{"formula": "NiF2(110)", "case": "top Ni atom (originally bonded to 5 F) carrying 1 C2H5 (the surface has 1 F fewer), 1.20 nm² cell", "xc": "r2SCAN+rVV10", "Bader charge of the Ni atom [e]": 1.25, "total Bader charge of the ligands [e]": -0.26, "outward displacement of the Ni atom [Å]": 0.18, "length of the Ni atom's shortest bond to the surface [Å]": 2.05, "number of the Ni atom's remaining bonds to the surface": 5}